Simulation summary

Crystal, Case, Method, Remark, Height relative to the layer mid-plane (negative below) [Å]
one Pd atom on free-standing monolayer 1H-NbS2 with one S vacancy in the upper face, where it lands from below, rev-vdW-DF2, the same calculation in r2SCAN+rVV10 missed its lab check, -2.14